Simulation summary

tetragonal MgSc3Ru2 (P4/mmm, No. 123), (110) slab, film thickness 4.5 Å; PET-MAD-S 1.6 (machine-learned potential); specific surface energy 1.58 J m-2
rhombohedral Hf3N2 (R-3c, No. 167), (10-11) slab, film thickness 4.6 Å; LDA (remark: doubtful: it includes the strain energy of another functional's geometry); specific surface energy 2.74 J m-2
tetragonal Sc5GeTe4 (I4/m, No. 87), (100) slab, film thickness 18.2 Å; PET-OMat-S (machine-learned potential); specific surface energy 0.65 J m-2
cubic CaScZnGa (F-43m, No. 216), (110) slab, film thickness 12.2 Å; HSE06 (remark: doubtful: it includes the strain energy of another functional's geometry); specific surface energy 0.90 J m-2